First-principles data

With PBEsol on rescaled r²SCAN geometries, we obtain for the V_Ti–F complex in RuTi in Pm$\bar{3}$m (F next to 1 Ru and 4 Ti, one Ru atom moved from its own site to a site of Ti, including the vacancy's formation, F taken from HF with release of H2, removed Ti referred to the pure element) (remark: not checked against measurements) an E$_{sol}$ (no ZPE) of 5.00 eV and a ZPE-corrected solution energy (ZPE from r2SCAN) of 4.94 eV.

With HSE06 on r²SCAN geometries, we obtain for a Zn atom (bonded to 4 O; 2.41 Å from the defect) at an O vacancy (charge +2; the missing O was bonded to 4 Zn; nearest metals Zn at 2.1 Å, Zn at 2.4 Å, Zn at 2.5 Å, Zn at 3.1 Å and Zn at 3.2 Å) in amorphous In-Zn oxide (In:Zn = 1:5) (remark: such values missed their lab check; a learned potential made the glass; includes a lasting rearrangement of the glass) a zinc-67 quadrupolar coupling C_Q of 40.9 MHz.

Calculations on the ligand transfer F* + SiFCl3 → Cl* + SiF2Cl2, which hands Cl to a top Hf atom (originally bonded to 5 F and 3 O) on fluorinated ($\bar{1}$11) facet of m-HfO$_2$ carrying 18.3 F per square nanometre (1.31 nm² cell) with r²SCAN+rVV10 (remark: the starting site has a lower form; the surface is metastable, as it has a lower form) yield a zero-point correction to the activation barrier from the adsorbed state of 0.01 eV, a ΔZPE‡ (separated reactants → TS) of 0.02 eV and a zero-point correction to the adsorption energy before reaction of 0.02 eV.

With PBEsol, we obtain for a 2-atom Au cluster on bare InP(110) (lowest form found, unreacted with the surface) (remark: the same calculation in r2SCAN+rVV10 missed its lab check) an E$_f$/atom, referenced to the bulk metal of 0.56 eV and an E$_b$/n relative to isolated gas-phase atoms (positive = bound) of 3.17 eV.

Calculations on SnS2 in P-3m1 (1T polytype, in tension along [2-1-10], other stresses relaxed) with r²SCAN+rVV10 (remark: past the first instability in r2SCAN+rVV10) yield a stored elastic energy at 32.5% elongation of 382.4 meV atom⁻¹ and a stored elastic energy at 35% elongation of 417.6 meV atom⁻¹.

Calculations on an O atom (bonded to 1 In and 3 Zn; 3.55 Å from the defect) at an O vacancy holding one H (charge -1; as H on metal; the missing O was bonded to 4 Zn; nearest metals Zn at 1.8 Å, Zn at 1.8 Å, Zn at 2.0 Å, Zn at 2.1 Å and Zn at 2.9 Å) in amorphous InZnO_x (In/Zn = 1/2) with r2SCAN (remark: not checked against measurements; a learned potential made the glass; it may ionize in a larger cell; metals trap two of the electrons, and in HSE06 such forms are almost never as stable as charge +1; without the cell's charged background, about 0.2 eV higher per unit of positive charge; with the core hole its sign may differ) yield an initial-state oxygen 1s core-electron binding energy minus its mean value in the film without defects of 0.14 eV and an initial-state O 1s core-level binding energy shift relative to the same atom in the defect-free structure of -0.07 eV.

With DD-RSH-CAM, we obtain for Ga on La's site in hexagonal La2O3 in P-3m1 (remark: r2SCAN misplaces the host's 4f levels; the host's gap may be too wide) a (0/2-) transition level above the valence band of 4.83 eV and a (0/2-) transition level below the conduction band of 1.40 eV.

With harmonic transition-state theory on rev-vdW-DF2, we obtain for the dissociation of adsorbed Rh(CH$_2$CHCH$_2$)$_3$ into adsorbed Rh(CH$_2$CHCH$_2$)$_2$(CH$_2$CHCH) and H on O-precovered Rh(111) (10.2 O atoms per nm²) (1.57 nm² cell) (remark: this method missed its lab check on clean surfaces' barriers; any barrier to entering the layer is left out; may be too fast, as any rise to the separated fragments isn't counted) a log10 of the reactive sticking probability at 300 °C, assuming no blocking by the layer of 0.0.

Calculations on a N$_{S}$-V$_{S}$ pair in molybdenite (MoS$_2$) in P6$_3$/mmc (2H polytype, at the measured lattice, charge -1, C3v symmetry, local vibrational mode: the highest of 2, 2-fold degenerate) with r2SCAN yield a Δω$_{harm}$ (¹⁴N → ¹⁵N at the defect N) of -20.7 1/cm.

Calculations on a Ge$_{Ga}$-N$_{i}$ pair in wurtzite GaN in P6$_3$mc (charge +1, spin 1/2, about C1 symmetry, nucleus: N with 1 N at 1.33 Å, 1 Ge at 1.80 Å and 1 Ga at 1.91 Å, part of the defect, 1.33 Å from the atom with the most spin) with HSE06 yield a PAW-sphere p spin population of the atom of 0.186 electrons.

With r²SCAN+rVV10, we obtain for the band of the Hf-O stretch of O bonded to Hf and three Zr (mixed with the Zr-O stretch of O bonded to Hf and three Zr; Zr-O stretch of O bonded to Hf and Zr; one mode per cell) at the reacting site before the step O-HfCl3* + H2O → O-HfCl2(OH)* + HCl (earlier: HfCl4 binds at O-H and loses Cl as HCl) on hydroxylated ($\bar{1}$11)-oriented monoclinic ZrO$_2$ surface with 4.5 × 10¹⁴ bridging OH/cm² (1.3 nm² cell) (remark: not checked against measurements; less sure, as it couples to atoms that were held) an absolute IR intensity A per cell (E-field perpendicular to the surface) of 62 km/mol.

Calculations on F⁻-induced Si–Si bond scission in the silicon model cluster SiF$_3$–SiH$_2$SiH$_3$ in water (3 further explicit waters, etchant at 1 mol/L, associative path) with ωB97M-V/SMD//B3LYP-D4 (remark: this method missed its lab check) yield an electronic energy of intermediate 1 (adduct) referenced to the infinitely separated reactants of -97.9 kJ mol⁻¹, an electronic energy at the second saddle point (forming Si···O bond) with the separated reactants taken as zero of -80.0 kJ mol⁻¹, a ΔE$_{elec}$ of INT2 (adduct) vs. separated reactants of -92.9 kJ mol⁻¹, an electronic energy of the third transition state relative to the separated reactants (Si-Si breaks) of -33.7 kJ/mol, an electronic energy of the third intermediate relative to the separated reactants, with the bond broken and a new group on the center of -44.3 kJ mol⁻¹ and an E(TS4) − E(separated reactants), 2 H transfers of -44.1 kJ mol⁻¹.